According to HSE06, (HCl)2(Br2) in P-1 has a calculated minimum vertical gap between the valence and conduction bands of 3.69 eV and a calculated Eg (with SOC) of 3.52 eV. At the r²SCAN+rVV10 level, monoclinic LiTlPu2Te4 in #8 shows a calculated minimum vertical gap between the valence and conduction bands of 0.67 eV and a calculated Eg (with SOC) of 0.44 eV. At the r2SCAN level, hexagonal ErHSe in #187 (remark: 4f levels left out) shows a calculated minimum vertical gap between the valence and conduction bands of 2.38 eV. According to r²SCAN+U, Rb2AuPuO6 in I4/mmm has a calculated minimum vertical gap between the valence and conduction bands of 0.95 eV and a calculated Eg (with SOC) of 0.66 eV. At the r2SCAN level, triclinic RbPTeO5 in #2 shows a calculated minimum vertical gap between the valence and conduction bands of 4.58 eV and a calculated Eg (with SOC) of 4.43 eV. According to r2SCAN, AgSbF4 in I41md has a calculated minimum vertical gap between the valence and conduction bands of 3.03 eV and a calculated Eg (with SOC) of 2.66 eV. At the HSE06 level, tetragonal CsRbNa2S2 in #99 shows a calculated minimum vertical gap between the valence and conduction bands of 3.56 eV and a calculated Eg (with SOC) of 3.42 eV. According to HSE06, monoclinic Rb2KRuO4 in #5 has a calculated minimum vertical gap between the valence and conduction bands of 2.23 eV. At the HSE06 level, MgZnSe2 in Pmn21 shows a calculated minimum vertical gap between the valence and conduction bands of 3.01 eV, a calculated Eg (with SOC) of 2.88 eV and a calculated smallest same-k valence-to-conduction gap with SOC of 2.88 eV. At the HSE06 level, monoclinic K3SmHo2Te6 in #12 (remark: 4f levels left out) shows a calculated minimum vertical gap between the valence and conduction bands of 2.58 eV, a calculated Eg (with SOC) of 1.60 eV and a calculated smallest same-k valence-to-conduction gap with SOC of 2.45 eV. At the r2SCAN level, rhombohedral holmium oxyfluoride (remark: 4f levels left out) shows a calculated minimum vertical gap between the valence and conduction bands of 5.64 eV. According to HSE06, monoclinic ZrTeSeS in #11 has a calculated minimum vertical gap between the valence and conduction bands of 0.52 eV, a calculated Eg (with SOC) of 0.27 eV and a calculated smallest same-k valence-to-conduction gap with SOC of 0.57 eV. At the HSE06 level, ivsite (Na3(HSO4)(SO4)) shows a calculated minimum vertical gap between the valence and conduction bands of 7.18 eV and a calculated Eg (with SOC) of 7.18 eV. At the HSE06 level, monoclinic RbNa2Tl3Cl6 in #12 shows a calculated minimum vertical gap between the valence and conduction bands of 4.41 eV, a calculated Eg (with SOC) of 4.00 eV and a calculated smallest same-k valence-to-conduction gap with SOC of 4.20 eV. According to GW (G0W0@r²SCAN), rhombohedral iridium trifluoride (IrF3) in #167 has a calculated minimum vertical gap between the valence and conduction bands of 3.52 eV, a VBM quasiparticle weight Z of 0.71, a quasiparticle weight at the conduction band minimum of 0.73, a calculated Eg (with SOC) of 3.32 eV and a calculated smallest same-k valence-to-conduction gap with SOC of 3.38 eV. At the HSE06 level, monoclinic CdNbO3F in #11 shows a calculated minimum vertical gap between the valence and conduction bands of 5.37 eV and a calculated Eg (with SOC) of 5.32 eV.